First-principles data

| crystal | space group | system | method | remark | result |
|---|---|---|---|---|---|
| Ti3MoNi2 | P4/mmm | - | PET-OMat-S (machine-learned potential) | without LO-TO splitting | highest Γ-point phonon frequency 287 cm^-1 |
| Cd3Hg2ZnTe6 | P1 | P replacing Te (PTe) (site 6 of 6), 1 of 18 replaced | HSE06 | doubtful: it includes the strain energy of another functional's geometry | energy of substitution 1.90 eV |
| Ba4PI5 | C2/m | (100) face, 10.1 Å thick layer | HSE06 | - | calculated minimum direct band gap 2.560 eV |
| Ta3Ti2Tl3 | Amm2 | - | PBEsol | - | density of states within about 0.4 eV of the Fermi energy 0.769 states/eV per atom |
| Ti2Mo6Al | C2/m | - | MACE-MPA-0 (machine-learned potential) | - | ΔE_f -0.15 eV/atom |
| Ga3AlN2P2 | R3m | (11-20) face, 7.0 Å thick layer | LDA | - | valence band maximum below the vacuum level 5.48 eV |
| Cs2Ge3Te5 | C2/m | (010) face, 8.7 Å thick layer | LDA | doubtful: it includes the strain energy of another functional's geometry | surface energy σ 0.30 J/m2 |
| Rh3Ni | Pmmm | - | PBEsol | - | bulk modulus 279 GPa |